Calculated properties

optB86b-vdW on r2SCAN geometries gives vacancy-mediated Nb diffusion in dititanium nitride (Ti2N) in P4_2/mnm (on the Ti sublattice, in a pair with one Ti vacancy) (remark: not checked against measurements; activation energies built on it missed their lab check) a 3D migration barrier of 2.74 eV and a peak energy of the highest impurity–vacancy exchange step, measured from the most strongly bound impurity–vacancy pair of 2.74 eV.
rev-vdW-DF2 on r2SCAN+rVV10 geometries gives one C atom on defective freestanding ML 1H-WSe2 (single Se vacancy in the top plane) (remark: r2SCAN+rVV10 missed the one such barrier measured; bonds of the sheet break open; partly strain, at r2SCAN+rVV10's lattice constant) an energy of the penetration transition state with respect to the isolated atom of -2.70 eV.
HSE06 (relaxed in HSE06) gives N on O's site in amorphous Ga-Zn oxide (Ga:Zn = 5:1) (remark: a learned potential made the glass; not checked against measurements, and a related check on crystals missed; the sites that gave a value needn't be typical) a site-to-site standard deviation of the oxygen vacancy filling energy (from ½N2, charge +2 → -1, E_F at the conduction band minimum) of 0.70 eV.
ωB97M-V/SMD//B3LYP-D4 gives Si–Ge bond cleavage in SiH(GeH3)F-GeH3 (a cluster model of SiGe) by HF in aqueous solution (associative pathway, 3 additional explicit waters, etchant concentration 1 mol/L) (remark: this method missed its lab check) a ΔE_el of the H-transfer transition state TS3 vs. separated reactants of 15.6 kJ/mol.
r2SCAN+rVV10 predicts that the band of the bend of CH bonded to two C and Ru (mixed with the C-C stretch of CH bonded to two C and Ru; the 2nd highest in wavenumber of 7 such; 2 modes per cell) at the reacting site after the step RuCp2 → Ru(C5H5)* + C5H5* on Ru(0001) with 0.25 ML of O in hcp hollows, (2×2) (in-plane cell area of 1.0 nm²) (remark: not checked against measurements; the product may have lower forms) has an IR band intensity per simulation cell (electric field along the surface normal) of 0.0 km/mol.
r2SCAN+rVV10 on r2SCAN geometries gives one impact of a neutral 50 eV Kr atom on fluorinated monoclinic HfO2(-111) at a coverage of 18.3 F nm⁻² (impinging normally, impact parameters 1.14 Å (F, 1.0 Å above the top) and 1.30 Å (Hf, 0.5 Å below the top), slab 0 K, at the peak-force instant for the projectile) (remark: not checked against measurements; one trajectory, not a mean) a potential energy referenced to the undisturbed surface and a distant projectile of 20.41 eV.
PBEsol on rescaled r2SCAN geometries predicts that bromine trapped by the silicon vacancy in iridium monosilicide (IrSi) in Pnma (Br adjacent to 6 Ir and 4 Si, including the cost of creating the vacancy, HBr as Br source with H2 as by-product, elemental reservoir for the removed Si) (remark: not checked against measurements) has a heat of solution without zero-point correction of 4.43 eV and a solution energy including r2SCAN zero-point energy of 4.43 eV.
B3LYP-D4/C-PCM predicts that the first intermediate in the aqueous cleavage of the Si-O bond of Si(OSiH3)(OH)F-OSiH3 (a cluster model of SiO2) by H2F3⁻ (3 further explicit waters, etchant at 1 mol/L, associative path; at this point: adduct) has a Si–O_LG distance (LG: leaving group) of 1.681 Å.
optB88-vdW//rev-vdW-DF2 gives SiH2I adsorbed on Ni/Si-terminated NiSi(111) precovered with 1.7 CH2CHCH2 per nm² (1.16 nm² cell) (remark: the same calculation in rev-vdW-DF2 missed its lab check on clean surfaces) an E_f [SiH4(g)/HI(g)/H2(g) reference] of -1.89 eV and a ΔΔE_ads vs. clean surface (positive = weaker binding) of -0.01 eV.
LDA gives a bilayer of PtSSe (S-Pt-Se from the bottom) on PtSSe (Se-Pt-S from the bottom) in AcB BcA stacking (sites lettered from the bottom, anions in capitals) (remark: not checked against measurements) an energy relative to AcB CaB stacking of 137.11 meV per unit cell and a van der Waals gap (distance between facing atomic planes) of 3.590 Å.
RPBE predicts that Zn diffusion along the coincidence interface of Mo(001) with TiN(001) (8:9 supercell match, relative rotation 45°, with the strain (-0.7% and -0.7%) applied to TiN) (remark: the same calculation in r2SCAN missed its lab check; an idealized interface) has an energy of Zn in the substitutional position above its ground-state configuration there of 0.00 eV.
r2SCAN ΔSCF predicts that an O atom (neighbours Ga at 1.83 Å (which has 5 O), Ga at 1.92 Å (4 O), Zn at 1.99 Å (5 O); 2.48 Å from the defect) at interstitial H (charge -1; as H on metal; nearest metals Ga at 1.7 Å, Ga at 1.8 Å, Zn at 2.7 Å, Zn at 3.0 Å and Ga at 3.1 Å) in amorphous GaZnO_x (Ga/Zn = 2/1) (remark: not checked against measurements; a learned potential made the glass; usually not the lowest form at this charge; without the cell's charged background, about 0.2 eV higher per unit of positive charge) has an O 1s chemical shift in binding energy, referenced to the average of all O sites in the defect-free film of -0.81 eV.
DD-r2SCAN predicts that the (H_i–Y_Zr) defect complex in monoclinic zirconium oxide in P2_1/c (lowest-energy configuration for each charge state) (remark: not checked against measurements) has a relaxation volume in charge state 0 of 6.1 Å^3, a dE_f/dε for biaxial strain in the (001) plane, tension positive, q = 0 of -156 meV/% and a formation energy change per unit tensile strain under [100] uniaxial stress, defect charge 0 of -39 meV/%.
optB88-vdW//rev-vdW-DF2 predicts that the reaction Cu(acac)* + H* → Cu* + Hacac* on Al/Cu-terminated η2-CuAl(001) (axes b < c < a) (Hacac: acetylacetone (enol), acac: acetylacetonate) (remark: the same calculation in rev-vdW-DF2 missed its lab check; the saddle is only one stage's, and another may be higher; DFT didn't follow the whole path) has a barrier height from the separately adsorbed reactants of 1.76 eV.
HSE06 gives interstitial O near the a-HfO2/a-InGaZnO4 interface (0.8 Å into the amorphous InGaZnO4 from interface 2, bonded to 1 Hf + 1 In + 1 O at charge +1, bonded to 1 Ga + 2 Hf at charge -2) (remark: one site in one model; this method missed its lab check) a one third of the trace of the 17O hyperfine tensor A, atom with the most spin, charge state +1 of -45.4 MHz.
HSE06 on r2SCAN geometries gives a Zn atom (bonded to 4 O; 2.58 Å from the defect) at interstitial H (charge +1; as a hydroxyl; nearest metals Zn at 2.2 Å, Zn at 2.3 Å, Zn at 2.4 Å, Zn at 2.5 Å and Zn at 2.6 Å) in amorphous InZnO_x (In/Zn = 1/5) (remark: such values missed their lab check; a learned potential made the glass) an electric quadrupole interaction constant C_Q(⁶⁷Zn) of 13.0 MHz.
r2SCAN predicts that the V_Zr defect in zirconium orthosilicate (ZrSiO4) in I4_1/amd (spin magnetic moments of 2 and 1 μB in charge states +2 and +1, respectively) (remark: the spin is unsure; this method missed its lab check) has a (+2/+1) level relative to the valence band maximum of 0.09 eV and a (+2/+1) level's depth below the conduction band minimum of 5.14 eV.
r2SCAN predicts that an O atom (bonded to 2 In and 2 Zn; 3.37 Å from the defect) at an O vacancy (charge +2; the missing O was bonded to 1 In and 2 Zn; nearest metals In at 2.2 Å, Zn at 2.7 Å, Zn at 2.8 Å, Zn at 2.8 Å and Zn at 3.0 Å) in non-crystalline In–Ga–Zn oxide with [In]:[Ga]:[Zn] = 5:1:6 (remark: not checked against measurements; a learned potential made the glass; includes a lasting rearrangement of the glass; without the cell's charged background, about 0.2 eV higher per unit of positive charge; with the core hole its sign may differ) has an O 1s XPS binding energy shift (initial-state approximation) referenced to the mean of all O sites in the defect-free film of 0.23 eV and an initial-state contribution to the O 1s binding energy shift, referenced to the same atom with no defect present of -0.11 eV.
ωB97M-V/C-PCM//B3LYP-D4 with no outer waters gives the aqueous equilibrium [Cr(C2O4)(H2O)4]⁺ + C2O4²⁻ ⇌ [Cr(C2O4)2(H2O)2]⁻ + 2 H2O (ligand, in any protonation state: oxalate) (remark: the same calculation in ωB97M-V/SMD missed its lab check; a structure keeps a stray imaginary mode) a log₁₀ K_bind (25 °C) of 29.7.
HISS predicts that the H_i defect in 3C-gallium(III) phosphide (total magnetic moment 0 μB for q = +1 and 1 μB for q = 0, metastable configuration at q = 0) (remark: one charge is never the lowest (negative U); such barriers missed their lab check, and real ones can be far lower) has a classical hole trapping barrier from configuration-coordinate potential energy curves, defect charge 0 before capture of 1.65 eV.
DD-r2SCAN gives Ni on Ti's site in rutile TiO2 in P42/mnm (net spin 0 μB at charge 0 and 1 μB at charge -1) (remark: the same atoms are lower as another defect; the spin is unsure; depends on the cell's size) a configuration coordinate displacement ΔQ for the 0/-1 transition of 2.68 amu^½ Å and a ΔR_max between charge states 0 and -1 of 0.16 Å.
HISS gives interstitial O near the interface of amorphous Al2O3 on amorphous InGa3Zn2O8 (0.2 Å into the amorphous InGa3Zn2O8 from interface 1, bonded to 1 O at charge +2, bonded to 2 Ga + 2 Zn at charge -2, Fermi level at the VBM of amorphous InGa3Zn2O8, against O2 molecules) (remark: one site in one model; includes a wider rearrangement of the stack; not checked against measurements) a formation energy, charge state +2 of -2.74 eV and a formation energy, charge state +1 of -1.09 eV.
ωB97M-V//ωB97X-D3(BJ) predicts that gaseous Mo(CH3N(CH3)NH)I3 (remark: the singlet is spin-contaminated, so the true gap may be twice this) has a singlet energy relative to the triplet of 31.7 kJ/mol.
optB88-vdW//rev-vdW-DF2 gives Ti5Si3(0001), Si/Ti-terminated: cyclo[CH(SiCl)CHCHCHCH]* → cyclo[CH(Si)CHCHCHCH]* + Cl* (remark: not checked against measurements; the program warned about an electronic state) a reaction energy with each species adsorbed separately of -1.31 eV.